Relaxed structures from a DFT study of these cases:
- bis(N,N'-diisopropylacetamidinato)manganese adsorbed on bare Cu(111)
- the reaction Mn(iPr-amd)2 → Mn(iPr-amd)* + iPr-amd* (Mn(iPr-amd)2 = bis(N,N'-diisopropylacetamidinato)manganese) on bare Cu(111)
- the reaction Mn(iPr-amd)2 → C16H33MnN4* + H* (by C-H scission; Mn(iPr-amd)2 = bis(N,N'-diisopropylacetamidinato)manganese) on bare Cu(111)

They can include metastable forms and reference structures, such as a clean host or a free molecule. Learned potentials proposed many of the starting structures, and made any amorphous part.

A slab (C16Cu108H34MnN4, net moment 4.6 μB), relaxed in r2SCAN+rVV10 with the first 54 atoms held:
163
Lattice="13.0813 0 0 -6.5407 11.3288 0 0 0 30" pbc="T T F"
Cu 2.907 0 6
Cu 7.267 0 6
Cu 11.628 0 6
Cu 0.727 1.259 6
Cu 5.087 1.259 6
Cu 9.448 1.259 6
Cu -1.454 2.518 6
Cu 2.907 2.518 6
Cu 7.267 2.518 6
Cu 0.727 3.776 6
Cu 5.087 3.776 6
Cu 9.448 3.776 6
Cu -1.454 5.035 6
Cu 2.907 5.035 6
Cu 7.267 5.035 6
Cu -3.634 6.294 6
Cu 0.727 6.294 6
Cu 5.087 6.294 6
Cu -1.454 7.552 6
Cu 2.907 7.552 6
Cu 7.267 7.552 6
Cu -3.634 8.811 6
Cu 0.727 8.811 6
Cu 5.087 8.811 6
Cu -5.814 10.07 6
Cu -1.454 10.07 6
Cu 2.907 10.07 6
Cu 1.454 0 8.056
Cu 5.814 0 8.056
Cu 10.174 0 8.056
Cu -0.727 1.259 8.056
Cu 3.634 1.259 8.056
Cu 7.994 1.259 8.056
Cu 1.454 2.518 8.056
Cu 5.814 2.518 8.056
Cu 10.174 2.518 8.056
Cu -0.727 3.776 8.056
Cu 3.634 3.776 8.056
Cu 7.994 3.776 8.056
Cu -2.907 5.035 8.056
Cu 1.454 5.035 8.056
Cu 5.814 5.035 8.056
Cu -0.727 6.294 8.056
Cu 3.634 6.294 8.056
Cu 7.994 6.294 8.056
Cu -2.907 7.552 8.056
Cu 1.454 7.552 8.056
Cu 5.814 7.552 8.056
Cu -5.087 8.811 8.056
Cu -0.727 8.811 8.056
Cu 3.634 8.811 8.056
Cu -2.907 10.07 8.056
Cu 1.454 10.07 8.056
Cu 5.814 10.07 8.056
Cu 4.357 0.002 10.092
Cu 8.718 0.001 10.085
Cu 2.181 1.259 10.094
Cu 6.54 1.262 10.087
Cu 10.907 1.259 10.086
Cu 0.01 2.537 10.137
Cu 4.355 2.521 10.092
Cu 8.733 2.54 10.142
Cu 2.147 3.773 10.146
Cu 6.539 3.78 10.089
Cu 10.872 3.773 10.127
Cu 0.009 5.005 10.133
Cu 4.36 5.033 10.089
Cu -2.178 6.286 10.088
Cu 2.181 6.289 10.086
Cu 6.55 6.292 10.092
Cu -0.004 7.547 10.085
Cu 4.368 7.547 10.087
Cu 8.721 7.549 10.092
Cu -2.188 8.812 10.093
Cu 2.176 8.808 10.081
Cu 6.543 8.811 10.094
Cu -4.361 10.068 10.093
Cu -0.011 10.066 10.082
Cu 4.36 10.063 10.09
Cu -6.538 11.327 10.089
Cu 8.736 5.01 10.15
Cu 0.73 1.236 12.114
Cu 9.454 1.233 12.095
Cu 5.077 1.254 12.131
Cu 2.911 2.506 12.125
Cu 7.239 2.523 12.102
Cu 11.619 2.507 12.115
Cu 5.082 3.775 12.137
Cu -1.459 5.041 12.114
Cu 2.926 5.032 12.104
Cu 7.254 5.034 12.126
Cu -3.632 6.315 12.118
Cu 0.724 6.311 12.092
Cu 5.094 6.295 12.13
Cu -1.457 7.561 12.108
Cu 2.923 7.567 12.096
Cu 7.269 7.553 12.132
Cu -3.639 8.817 12.14
Cu 0.727 8.822 12.112
Cu 5.096 8.804 12.131
Cu -1.462 10.072 12.13
Cu 2.904 10.056 12.114
Cu 7.271 10.059 12.14
Cu -3.636 11.32 12.132
Cu 0.709 11.316 12.095
Cu 5.092 11.316 12.107
Cu 0.727 3.784 12.476
Cu 9.44 3.764 12.478
H 7.738 1.544 14.125
H 2.433 5.996 14.127
H 9.439 1.144 14.449
H -0.947 7.719 14.394
H 4.577 11.145 14.391
Mn -1.457 3.776 14.468
H 0.733 6.395 14.45
N 0.656 3.75 14.643
N 9.511 3.788 14.646
H 2.867 2.333 14.713
H 7.301 5.206 14.717
C 8.514 1.514 14.9
C 1.656 6.024 14.902
C 0.759 2.434 15.09
C 9.409 5.103 15.093
H -3.335 7.672 15.143
H -6.115 11.194 15.137
H 2.147 0.787 15.173
H 8.023 6.752 15.174
N -0.366 1.81 15.254
N -2.546 5.726 15.257
C 2.124 1.86 15.359
C 8.045 5.679 15.362
C -1.243 7.817 15.444
C 4.875 11.046 15.441
C 8.712 2.881 15.512
C 1.457 4.656 15.511
H 8.19 0.783 15.646
H 2.454 4.219 15.645
H 1.981 6.752 15.649
C 12.737 0.409 15.704
H 7.716 3.316 15.65
C -2.565 7.127 15.708
H -1.33 8.885 15.655
H 4.963 9.978 15.651
H 10.621 0.13 16.065
H -0.449 7.404 16.068
H 2.422 2.027 16.398
H 7.747 5.514 16.401
H 10.384 2.347 16.783
H -0.21 5.188 16.788
C 9.385 2.783 16.884
C 0.788 4.751 16.885
C -0.025 0.333 17.197
C -2.883 7.201 17.202
H 0.677 3.765 17.343
H 9.496 3.768 17.344
H 0.953 0.75 17.437
H -3.863 6.789 17.441
H -2.86 8.24 17.538
H 6.498 10.623 17.531
H 8.801 2.154 17.56
H 1.375 5.377 17.56
H 12.303 0.885 17.764
H -2.131 6.645 17.767

A slab (C16Cu108H34MnN4, net moment 4.8 μB), relaxed in r2SCAN+rVV10 with the first 54 atoms held:
163
Lattice="13.0813 0 0 -6.5407 11.3288 0 0 0 30" pbc="T T F"
Cu 2.907 0 6
Cu 7.267 0 6
Cu 11.628 0 6
Cu 0.727 1.259 6
Cu 5.087 1.259 6
Cu 9.448 1.259 6
Cu -1.454 2.518 6
Cu 2.907 2.518 6
Cu 7.267 2.518 6
Cu 0.727 3.776 6
Cu 5.087 3.776 6
Cu 9.448 3.776 6
Cu -1.454 5.035 6
Cu 2.907 5.035 6
Cu 7.267 5.035 6
Cu -3.634 6.294 6
Cu 0.727 6.294 6
Cu 5.087 6.294 6
Cu -1.454 7.552 6
Cu 2.907 7.552 6
Cu 7.267 7.552 6
Cu -3.634 8.811 6
Cu 0.727 8.811 6
Cu 5.087 8.811 6
Cu -5.814 10.07 6
Cu -1.454 10.07 6
Cu 2.907 10.07 6
Cu 1.454 0 8.056
Cu 5.814 0 8.056
Cu 10.174 0 8.056
Cu -0.727 1.259 8.056
Cu 3.634 1.259 8.056
Cu 7.994 1.259 8.056
Cu 1.454 2.518 8.056
Cu 5.814 2.518 8.056
Cu 10.174 2.518 8.056
Cu -0.727 3.776 8.056
Cu 3.634 3.776 8.056
Cu 7.994 3.776 8.056
Cu -2.907 5.035 8.056
Cu 1.454 5.035 8.056
Cu 5.814 5.035 8.056
Cu -0.727 6.294 8.056
Cu 3.634 6.294 8.056
Cu 7.994 6.294 8.056
Cu -2.907 7.552 8.056
Cu 1.454 7.552 8.056
Cu 5.814 7.552 8.056
Cu -5.087 8.811 8.056
Cu -0.727 8.811 8.056
Cu 3.634 8.811 8.056
Cu -2.907 10.07 8.056
Cu 1.454 10.07 8.056
Cu 5.814 10.07 8.056
Cu 4.364 0.004 10.106
Cu 2.184 1.256 10.095
Cu 6.543 1.26 10.097
Cu 10.909 1.27 10.105
Cu 0.004 2.517 10.081
Cu 4.364 2.516 10.096
Cu 8.727 2.537 10.139
Cu 2.165 3.775 10.121
Cu 6.538 3.773 10.081
Cu 10.873 3.778 10.13
Cu 0 5.035 10.086
Cu 4.36 5.029 10.093
Cu 8.725 5.015 10.139
Cu -2.168 6.279 10.108
Cu 2.179 6.292 10.097
Cu 6.543 6.289 10.093
Cu 4.361 7.545 10.102
Cu -4.36 7.553 10.081
Cu -0.001 7.55 10.097
Cu -2.183 8.81 10.094
Cu 2.178 8.807 10.099
Cu 6.537 8.813 10.094
Cu -4.36 10.069 10.099
Cu -0.003 10.065 10.099
Cu 4.353 10.067 10.088
Cu 2.178 11.326 10.086
Cu 6.541 11.325 10.091
Cu 0.741 1.229 12.114
Cu 9.44 1.239 12.102
Cu -1.434 2.508 12.138
Cu 2.906 2.511 12.126
Cu 7.243 2.513 12.147
Cu 5.077 3.774 12.142
Cu 2.902 5.039 12.134
Cu 7.235 5.031 12.141
Cu -3.633 6.31 12.098
Cu 0.739 6.315 12.133
Cu 5.078 6.286 12.135
Cu -1.451 7.557 12.131
Cu 2.909 7.554 12.142
Cu 7.275 7.553 12.109
Cu -3.633 8.813 12.141
Cu 0.729 8.813 12.14
Cu 5.088 8.812 12.124
Cu -1.455 10.066 12.134
Cu 2.907 10.062 12.135
Cu 7.271 10.059 12.142
Cu -3.627 11.322 12.143
Cu 0.73 11.326 12.123
Cu 5.093 11.311 12.113
Cu 5.084 1.259 12.157
Cu 0.726 3.78 12.177
Cu -1.446 5.047 12.171
Cu 9.412 3.767 12.383
H -0.732 3.774 13.101
H 10.374 1.539 14.183
H 5.888 7.136 14.309
Mn 6.449 3.722 14.392
H 2.454 2.373 14.593
H -0.672 10.877 14.626
N 9.504 3.914 14.692
H -3.303 7.099 14.764
H 3.295 4.76 14.979
H 7.997 0.863 15.071
H 11.807 1.96 15.126
C 10.714 1.872 15.167
H 1.324 3.574 15.21
C 9 5.147 15.15
H -2.077 5.898 15.159
N 7.723 5.254 15.265
H 5.126 5.984 15.418
C -3.083 6.236 15.404
C 5.816 6.827 15.357
H 0.674 10.018 15.369
C 2.225 3.005 15.458
C 10.123 3.175 15.549
C -0.066 10.805 15.535
N 6.408 2.008 15.563
N 4.719 3.441 15.557
C 3.376 3.975 15.745
H 7.854 7.308 15.741
C 7.187 0.804 15.81
H 10.477 1.111 15.914
C 7.178 6.464 15.913
H 5.393 7.665 15.916
C 5.179 2.274 16.007
H 3.815 0.649 16.276
H 1.993 2.354 16.303
H -3.115 6.573 16.443
H -0.714 10.489 16.355
C 4.39 1.346 16.892
C 10.334 3.589 16.979
H -1.883 4.259 17.031
C 3.19 4.659 17.102
H 2.215 5.152 17.143
C 7.839 0.805 17.196
H 3.959 5.413 17.27
H 2.016 11.313 17.281
H 8.357 1.748 17.374
H 9.472 4.122 17.38
C 7.091 6.174 17.411
H 5.047 0.766 17.532
H 3.695 1.9 17.516
H 10.549 2.726 17.606
H 6.463 5.295 17.577
H 8.075 5.98 17.842
H 3.238 3.941 17.925
H 6.649 7.023 17.935
H 7.099 0.68 17.99

A slab (C16Cu108H34MnN4, net moment 4.7 μB), relaxed in r2SCAN+rVV10 with the first 54 atoms held:
163
Lattice="13.0813 0 0 -6.5407 11.3288 0 0 0 30" pbc="T T F"
Cu 2.907 0 6
Cu 7.267 0 6
Cu 11.628 0 6
Cu 0.727 1.259 6
Cu 5.087 1.259 6
Cu 9.448 1.259 6
Cu -1.454 2.518 6
Cu 2.907 2.518 6
Cu 7.267 2.518 6
Cu 0.727 3.776 6
Cu 5.087 3.776 6
Cu 9.448 3.776 6
Cu -1.454 5.035 6
Cu 2.907 5.035 6
Cu 7.267 5.035 6
Cu -3.634 6.294 6
Cu 0.727 6.294 6
Cu 5.087 6.294 6
Cu -1.454 7.553 6
Cu 2.907 7.553 6
Cu 7.267 7.553 6
Cu -3.634 8.811 6
Cu 0.727 8.811 6
Cu 5.087 8.811 6
Cu -5.814 10.07 6
Cu -1.453 10.07 6
Cu 2.907 10.07 6
Cu 1.454 0 8.056
Cu 5.814 0 8.056
Cu 10.174 0 8.056
Cu -0.727 1.259 8.056
Cu 3.634 1.259 8.056
Cu 7.994 1.259 8.056
Cu 1.454 2.518 8.056
Cu 5.814 2.518 8.056
Cu 10.174 2.518 8.056
Cu -0.727 3.776 8.056
Cu 3.634 3.776 8.056
Cu 7.994 3.776 8.056
Cu -2.907 5.035 8.056
Cu 1.454 5.035 8.056
Cu 5.814 5.035 8.056
Cu -0.727 6.294 8.056
Cu 3.634 6.294 8.056
Cu 7.994 6.294 8.056
Cu -2.907 7.553 8.056
Cu 1.454 7.553 8.056
Cu 5.814 7.553 8.056
Cu -5.087 8.811 8.056
Cu -0.727 8.811 8.056
Cu 3.634 8.811 8.056
Cu -2.907 10.07 8.056
Cu 1.454 10.07 8.056
Cu 5.814 10.07 8.056
Cu 13.07 0.004 10.09
Cu 10.889 1.249 10.084
Cu 2.18 1.268 10.088
Cu 6.544 1.26 10.099
Cu 0.001 2.518 10.085
Cu 4.367 2.522 10.104
Cu 8.724 2.522 10.095
Cu -2.171 3.791 10.118
Cu 2.191 3.779 10.076
Cu 6.546 3.78 10.105
Cu -0.015 5.038 10.128
Cu 4.367 5.033 10.076
Cu 8.742 5.059 10.142
Cu 2.172 6.292 10.078
Cu 6.541 6.289 10.087
Cu 8.729 7.536 10.109
Cu 4.358 7.551 10.082
Cu -2.167 8.789 10.113
Cu 2.173 8.803 10.095
Cu 6.535 8.809 10.098
Cu -4.372 10.086 10.067
Cu 0.004 10.067 10.093
Cu 4.355 10.058 10.104
Cu -2.181 11.327 10.09
Cu 2.175 11.323 10.096
Cu -2.177 6.287 10.167
Cu -0.027 7.54 10.159
Cu -3.682 8.889 12.028
Cu 2.908 0.026 12.12
Cu 7.27 0.001 12.141
Cu 0.736 1.239 12.128
Cu 9.441 1.247 12.134
Cu 5.096 1.262 12.134
Cu 11.637 2.448 12.081
Cu 2.923 2.511 12.136
Cu 7.269 2.517 12.14
Cu 0.783 3.74 12.092
Cu 9.434 3.755 12.129
Cu 2.919 5.017 12.113
Cu 7.274 5.042 12.146
Cu 5.097 6.286 12.119
Cu 2.905 7.554 12.129
Cu 7.239 7.555 12.12
Cu 0.72 8.812 12.145
Cu -1.44 10.091 12.11
Cu 2.895 10.065 12.135
Cu 7.236 10.079 12.124
Cu 5.075 11.304 12.137
Cu 5.094 3.787 12.152
Cu -1.413 4.979 12.22
Cu 0.778 6.285 12.165
Cu 5.07 8.79 12.163
Cu -3.643 6.33 12.272
Cu -1.462 7.546 12.295
H -3.471 8.858 13.86
H -0.828 3.073 14.026
N -2.574 7.02 14.044
N -1.577 4.954 14.178
Mn 3.635 6.269 14.223
H 5.031 3.134 14.624
C -3.157 8.212 14.71
C -2.15 5.967 14.789
H 1.481 8.917 14.849
H -1.285 9.281 14.776
H 3.881 9.782 14.85
C -1.109 3.737 14.866
H 7.976 7.298 14.928
H 0.936 4.417 14.979
H 9.973 2.93 15.053
H 6.929 4.8 15.057
C -2.143 9.097 15.43
C -4.466 8.001 15.469
H -4.996 8.956 15.519
C 10.906 2.947 15.625
C 0.199 3.934 15.628
H 11.246 1.913 15.727
C 4.886 3.048 15.708
H -2.606 10.061 15.655
H 3.832 2.824 15.882
H 0.599 2.959 15.92
N 4.438 5.415 15.919
N 3.349 7.347 15.936
C 1.509 8.914 15.944
C 3.881 9.745 15.944
H 5.493 2.209 16.056
C 6.768 4.656 16.131
C -2.395 5.929 16.274
H 0.829 8.134 16.294
H 4.907 9.555 16.269
H 1.148 9.884 16.293
H 3.57 10.724 16.317
C 5.294 4.344 16.392
C 2.931 8.647 16.423
H -1.768 8.678 16.365
H 7.409 3.835 16.465
H 0.094 4.541 16.528
H 9.692 5.515 16.459
H -4.333 7.64 16.489
H 10.699 3.331 16.624
H 7.072 5.572 16.644
C 4.131 6.508 16.616
H -2.357 6.915 16.719
H -1.671 5.299 16.776
H 5.149 4.21 17.474
H 2.927 8.641 17.522
C 4.609 6.794 18.011
H 5.135 7.75 18.033
H 5.277 6.021 18.379
H 3.76 6.877 18.693

A slab (C16Cu108H34MnN4, net moment 4.7 μB), relaxed in r2SCAN+rVV10 with the first 54 atoms held:
163
Lattice="13.0813 0 0 -6.5407 11.3288 0 0 0 30" pbc="T T F"
Cu 2.907 0 6
Cu 7.267 0 6
Cu 11.628 0 6
Cu 0.727 1.259 6
Cu 5.087 1.259 6
Cu 9.448 1.259 6
Cu -1.454 2.518 6
Cu 2.907 2.518 6
Cu 7.267 2.518 6
Cu 0.727 3.776 6
Cu 5.087 3.776 6
Cu 9.448 3.776 6
Cu -1.454 5.035 6
Cu 2.907 5.035 6
Cu 7.267 5.035 6
Cu -3.634 6.294 6
Cu 0.727 6.294 6
Cu 5.087 6.294 6
Cu -1.454 7.552 6
Cu 2.907 7.552 6
Cu 7.267 7.552 6
Cu -3.634 8.811 6
Cu 0.727 8.811 6
Cu 5.087 8.811 6
Cu -5.814 10.07 6
Cu -1.454 10.07 6
Cu 2.907 10.07 6
Cu 1.454 0 8.056
Cu 5.814 0 8.056
Cu 10.174 0 8.056
Cu -0.727 1.259 8.056
Cu 3.634 1.259 8.056
Cu 7.994 1.259 8.056
Cu 1.454 2.518 8.056
Cu 5.814 2.518 8.056
Cu 10.174 2.518 8.056
Cu -0.727 3.776 8.056
Cu 3.634 3.776 8.056
Cu 7.994 3.776 8.056
Cu -2.907 5.035 8.056
Cu 1.454 5.035 8.056
Cu 5.814 5.035 8.056
Cu -0.727 6.294 8.056
Cu 3.634 6.294 8.056
Cu 7.994 6.294 8.056
Cu -2.907 7.552 8.056
Cu 1.454 7.552 8.056
Cu 5.814 7.552 8.056
Cu -5.087 8.811 8.056
Cu -0.727 8.811 8.056
Cu 3.634 8.811 8.056
Cu -2.907 10.07 8.056
Cu 1.454 10.07 8.056
Cu 5.814 10.07 8.056
Cu 13.069 0.003 10.09
Cu 10.888 1.25 10.085
Cu 2.179 1.267 10.089
Cu 6.544 1.26 10.1
Cu -0.001 2.516 10.084
Cu 4.367 2.522 10.104
Cu 8.724 2.522 10.096
Cu -2.17 3.793 10.12
Cu 2.19 3.778 10.075
Cu 6.546 3.78 10.105
Cu -0.014 5.038 10.127
Cu 4.367 5.033 10.075
Cu 8.742 5.058 10.144
Cu 2.171 6.292 10.078
Cu 6.541 6.288 10.088
Cu 8.728 7.535 10.11
Cu 4.357 7.551 10.084
Cu -2.168 8.789 10.113
Cu 2.173 8.803 10.096
Cu 6.535 8.808 10.099
Cu -4.373 10.085 10.067
Cu 0.004 10.067 10.094
Cu 4.355 10.058 10.104
Cu -2.182 11.327 10.091
Cu 2.175 11.323 10.098
Cu -2.177 6.288 10.169
Cu -0.027 7.541 10.159
Cu -3.684 8.888 12.027
Cu 2.907 0.025 12.12
Cu 7.269 0.001 12.143
Cu 0.734 1.237 12.127
Cu 9.441 1.247 12.136
Cu 5.096 1.262 12.135
Cu 2.922 2.509 12.136
Cu 7.269 2.516 12.141
Cu 11.634 2.451 12.084
Cu 0.782 3.735 12.088
Cu 9.437 3.753 12.132
Cu 2.917 5.014 12.107
Cu 7.275 5.04 12.147
Cu 5.096 6.285 12.119
Cu 2.905 7.552 12.131
Cu 7.235 7.552 12.122
Cu 0.719 8.813 12.146
Cu -1.441 10.092 12.111
Cu 2.894 10.064 12.137
Cu 7.234 10.078 12.124
Cu 5.074 11.305 12.139
Cu 5.093 3.788 12.154
Cu -1.411 4.982 12.223
Cu 0.777 6.285 12.164
Cu 5.069 8.79 12.163
Cu -3.641 6.324 12.276
Cu -1.466 7.553 12.296
H -3.528 8.835 13.858
H -0.629 3.172 14.044
N -2.578 7.023 14.044
N -1.503 4.998 14.185
Mn 3.63 6.248 14.219
H 5.019 3.105 14.634
C -3.193 8.2 14.708
C -2.112 5.99 14.793
H -1.346 9.312 14.775
C -0.955 3.818 14.88
H 7.965 7.235 14.929
H 1.386 8.829 14.855
H 3.769 9.747 14.876
H 1.033 4.648 15.001
H 10.189 2.874 15.058
H 6.909 4.775 15.082
C -2.204 9.114 15.425
C -4.495 7.955 15.469
H -5.05 8.896 15.52
C 11.112 2.963 15.639
C 0.335 4.107 15.647
H -2.69 10.07 15.639
C 4.87 3.016 15.717
H 11.521 1.957 15.76
H 3.817 2.784 15.887
H 0.807 3.163 15.931
N 4.408 5.383 15.923
N 3.292 7.298 15.94
C 1.407 8.814 15.95
C 3.755 9.708 15.971
H 5.482 2.182 16.068
C 6.739 4.635 16.155
C -2.359 5.947 16.277
H 0.746 8.011 16.286
H 4.782 9.549 16.309
H 1.017 9.769 16.308
H 3.411 10.678 16.339
C 5.265 4.315 16.405
C 2.833 8.582 16.436
H -1.825 8.713 16.366
H 7.382 3.82 16.498
H 9.742 5.498 16.458
H -4.35 7.598 16.489
H 10.866 3.345 16.63
H 0.188 4.697 16.553
C 4.065 6.459 16.629
H 7.033 5.555 16.666
H -2.358 6.934 16.722
H -1.617 5.342 16.783
H 5.111 4.182 17.485
H 2.822 8.567 17.534
C 4.494 6.726 18.044
H 4.931 7.722 18.12
H 5.223 5.999 18.39
H 3.631 6.698 18.712

A slab (C16Cu108H34MnN4, net moment 4.7 μB), relaxed in r2SCAN+rVV10 with the first 54 atoms held:
163
Lattice="13.0813 0 0 -6.5407 11.3288 0 0 0 30" pbc="T T F"
Cu 2.907 0 6
Cu 7.267 0 6
Cu 11.628 0 6
Cu 0.727 1.259 6
Cu 5.087 1.259 6
Cu 9.448 1.259 6
Cu -1.454 2.518 6
Cu 2.907 2.518 6
Cu 7.267 2.518 6
Cu 0.727 3.776 6
Cu 5.087 3.776 6
Cu 9.448 3.776 6
Cu -1.454 5.035 6
Cu 2.907 5.035 6
Cu 7.267 5.035 6
Cu -3.634 6.294 6
Cu 0.727 6.294 6
Cu 5.087 6.294 6
Cu -1.454 7.553 6
Cu 2.907 7.553 6
Cu 7.267 7.553 6
Cu -3.634 8.811 6
Cu 0.727 8.811 6
Cu 5.087 8.811 6
Cu -5.814 10.07 6
Cu -1.453 10.07 6
Cu 2.907 10.07 6
Cu 1.454 0 8.056
Cu 5.814 0 8.056
Cu 10.174 0 8.056
Cu -0.727 1.259 8.056
Cu 3.634 1.259 8.056
Cu 7.994 1.259 8.056
Cu 1.454 2.518 8.056
Cu 5.814 2.518 8.056
Cu 10.174 2.518 8.056
Cu -0.727 3.776 8.056
Cu 3.634 3.776 8.056
Cu 7.994 3.776 8.056
Cu -2.907 5.035 8.056
Cu 1.454 5.035 8.056
Cu 5.814 5.035 8.056
Cu -0.727 6.294 8.056
Cu 3.634 6.294 8.056
Cu 7.994 6.294 8.056
Cu -2.907 7.553 8.056
Cu 1.454 7.553 8.056
Cu 5.814 7.553 8.056
Cu -5.087 8.811 8.056
Cu -0.727 8.811 8.056
Cu 3.634 8.811 8.056
Cu -2.907 10.07 8.056
Cu 1.454 10.07 8.056
Cu 5.814 10.07 8.056
Cu 0 0.002 10.083
Cu 4.359 0.001 10.092
Cu 2.186 1.265 10.086
Cu 6.54 1.257 10.1
Cu 10.91 1.29 10.137
Cu -0.024 2.521 10.133
Cu 4.362 2.519 10.096
Cu 8.717 2.506 10.072
Cu 2.169 3.777 10.098
Cu 6.544 3.779 10.105
Cu 4.36 5.032 10.093
Cu 8.718 5.032 10.063
Cu -2.165 6.262 10.132
Cu 2.177 6.286 10.094
Cu 6.545 6.288 10.106
Cu -0.001 7.548 10.093
Cu 4.36 7.547 10.094
Cu -4.364 7.562 10.074
Cu -2.184 8.807 10.091
Cu 2.181 8.803 10.091
Cu 6.539 8.808 10.097
Cu -4.361 10.078 10.088
Cu -0.001 10.068 10.094
Cu 4.354 10.067 10.084
Cu 2.181 11.321 10.092
Cu -2.159 3.779 10.169
Cu -0.034 5.03 10.155
Cu 0.761 1.243 12.094
Cu 9.418 1.244 12.115
Cu 5.084 1.257 12.133
Cu 2.915 2.518 12.135
Cu 7.254 2.506 12.141
Cu 0.748 3.778 12.137
Cu 5.089 3.78 12.131
Cu 9.388 3.75 12.065
Cu 2.915 5.033 12.135
Cu 0.735 6.297 12.121
Cu 5.088 6.285 12.133
Cu 9.412 6.32 12.066
Cu 2.91 7.547 12.135
Cu -1.455 7.574 12.103
Cu 7.262 7.554 12.14
Cu -3.644 8.823 12.117
Cu 0.736 8.817 12.12
Cu 5.083 8.796 12.13
Cu -5.808 10.061 12.125
Cu -1.454 10.083 12.125
Cu 2.904 10.06 12.132
Cu -3.627 11.327 12.138
Cu 0.721 11.321 12.14
Cu 5.089 11.286 12.08
Cu 7.277 5.036 12.178
Cu -1.458 2.533 12.312
Cu -1.495 5.056 12.461
H 12.092 0.567 13.949
H -1.006 7.632 14.108
N -1.392 2.526 14.317
Mn 9.25 5.028 14.258
N -1.657 4.837 14.539
H 0.839 6.103 14.518
H 5.674 3.191 14.674
H -2.614 7.39 14.844
H 6.007 7.463 14.755
H 9.795 0.691 14.899
C 11.903 1.165 14.864
H 7.938 2.092 15.043
C -1.541 7.306 15.017
H -4.635 8.153 14.975
H 0.942 1.492 15.096
C -1.517 3.573 15.085
H 5.684 1.565 15.351
C -1.113 5.912 15.426
H 6.358 9.076 15.36
C 10.689 0.494 15.497
C 0.41 5.835 15.493
H 4.307 10.741 15.496
C 0.122 1.026 15.649
C 5.953 2.605 15.555
N 8.038 4.03 15.606
N 8.235 6.235 15.594
C 6.437 8.012 15.598
H 0.767 4.832 15.734
C 7.458 2.708 15.814
C 7.911 7.642 15.789
H -1.262 8.02 15.795
H -6.181 11.294 15.759
C 7.578 5.186 16.09
H 0.804 6.537 16.232
H 5.352 2.946 16.4
H -1.52 5.764 16.432
H 10.492 0.799 16.524
H 5.493 5.406 16.513
H 5.829 7.823 16.484
H 0.081 1.464 16.647
C -1.59 3.456 16.591
H 11.349 2.432 16.903
H 10.643 4.041 16.953
H -0.687 3.834 17.071
C 6.434 5.296 17.059
C -4.61 8.195 17.1
H -4.741 9.28 17.139
H 7.566 1.039 17.188
C 7.832 2.099 17.167
H -3.544 7.975 17.183
H 8.903 2.188 17.346
H 6.362 4.408 17.679
H 6.554 6.164 17.701
H 7.311 2.588 17.992
H 7.968 7.765 17.968
